r2SCAN+U gives monoclinic Fe1 O16 Sb1 Ti6 (P2) a volume of 10.4 Å³ per atom.